Calculated properties

Compound & Space group & System & Theory & Remark & Result \\
\hline
triclinic AlC4Cs2GaO12 & P-1, No. 2 & -2% uniaxial strain parallel to [100] & PBEsol & - & calculated E_gap 4.1 eV \\
L12 Ni3Pt & Pm-3m, No. 221 & +1.2% [110]/[001] shear strain & PET-OMat-S (machine-learned potential) & - & strain energy 0.640 meV/atom; τ 1.414 GPa \\
trigonal CoFe3MnPd & P3m1, No. 156 & - & r2SCAN & - & calculated E_gap 0.0 eV \\
rhombohedral O8Zr5 & R-3m, No. 166 & - & MACE-MPA-0 (machine-learned potential) & doubtful: it relaxed to a cell whose proportions differ from the given one's by over 8% & VRH shear modulus G 46.13 GPa; VRH Young's modulus 122.1 GPa; stiffness matrix element C11 212.7 GPa; stiffness matrix element C12 93.08 GPa; stiffness matrix element C13 88.61 GPa; stiffness matrix element C33 120.2 GPa \\